First-principles data

* Pb2As2Te5 [P-3m1]: r2SCAN+rVV10 magnetic moment per atom 0.00 Bohr magnetons per atom
* HoRh4Si2 [Pnma]: r²SCAN rigidity modulus 76 GPa, elastic modulus 203 GPa